La5PtGa3P (Imm2, No. 44) by r2SCAN → calculated density 6.77 g/cm³, formation energy ΔE_cp relative to the most competing phases 53 meV per atom, cohesive energy 4.70 eV atom⁻¹, DOS at the Fermi level 0.80 per eV per atom
Cs2Mg2Be3F12 (P213), (100) surface by r2SCAN → ionization energy 7.91 eV
MgZn2Be2Te5 (I-42d, No. 122) by r2SCAN+rVV10 → atomic volume 26.6 Å3/atom
Ba2LuO3(O2) (P4/mmm, No. 123) by r2SCAN (remark: the magnetic order is undecided) → largest atomic magnetic moment 0.33 μ_B, saturation magnetisation μ_0M_s 0.08 T, abs((N_↑ − N_↓)/(N_↑ + N_↓)) at E_F 100 %, energy of the lowest non-ferromagnetic order relative to the ferromagnetic state 0.0 meV per magnetic atom
V2Mo3S10 (Cmcm, No. 63) by r2SCAN+rVV10 → calculated density 4.43 g/cm³, cohesive energy 4.91 eV atom⁻¹, DOS at the Fermi level 0.15 per eV per atom
Y3WN5 (Pnma, No. 62) by r2SCAN → calculated VBM–CBM gap 2.16 eV
OsSbSe (P2_1, No. 4) by r2SCAN+rVV10 → calculated VBM–CBM gap 1.23 eV
LaTiAs2 (P4/nmm, No. 129) by r2SCAN+rVV10 → calculated density 5.74 g/cm³, formation energy ΔE_cp relative to the most competing phases 268 meV per atom, cohesive energy 5.01 eV atom⁻¹, DOS at the Fermi level 0.73 per eV per atom
Sc3MgSi (P4/nmm, No. 129) by r2SCAN → enthalpy of formation -0.38 eV atom⁻¹
AgHgBr3 (Cm, No. 8) by r2SCAN+rVV10 → atomic volume 27.7 Å3/atom
BeGa2SiN4 (Pmn21) by r2SCAN → calculated density 4.93 g/cm³, formation energy ΔE_cp relative to the most competing phases 30 meV per atom, cohesive energy 5.16 eV atom⁻¹
Mn3Pd4In (Pmma), (100) surface by r2SCAN → surface energy 1.38 J m⁻²
MgSe (P4/nmm) by r2SCAN → atomic volume 24.9 Å3/atom
TaFeB (Pnma, No. 62) by r2SCAN → calculated VBM–CBM gap 0.00 eV
Fe3O3(OH)3·H2O (P2_1, No. 4) by r2SCAN+U+rVV10 → bulk modulus B_0 120 GPa
TiV3N4 (Cmmm, No. 65) by r2SCAN → largest atomic magnetic moment 1.34 μ_B, saturation magnetisation μ_0M_s 0.00 T, abs((N_↑ − N_↓)/(N_↑ + N_↓)) at E_F 0.00 %
NASICON-type Na4Zr2Ge3O12 by HSE06 → enthalpy of formation -2.33 eV atom⁻¹
CuV8O20 (Pmm2) by r2SCAN → shear modulus G 27 GPa, Young modulus 69 GPa
TlAgS2 (I-4m2, No. 119) by r2SCAN → calculated density 6.50 g/cm³, formation energy ΔE_cp relative to the most competing phases 59 meV per atom, cohesive energy 2.89 eV atom⁻¹
BaYAuSe3 (C2/m) by r2SCAN+rVV10 → atomic volume 29.7 Å3/atom
β-Al2TiO5 (Cmcm, No. 63) by HSE06 → enthalpy of formation -3.16 eV atom⁻¹; vs measured: formation enthalpy -2625.5 kJ/mol (298 K)
Ba6Ni3Sc2IrO18 (R-3m) by HSE06 (remark: the magnetic order is undecided) → net magnetic moment μ 0.00 μ_B/atom
TaNi9Ga2 (P4/mmm, No. 123) by r2SCAN (remark: the magnetic order is undecided) → net magnetic moment μ 0.07 μ_B/atom
Ba3MgMn6Cu2As6Te2 (Imm2, No. 44) by r2SCAN → enthalpy of formation -0.81 eV atom⁻¹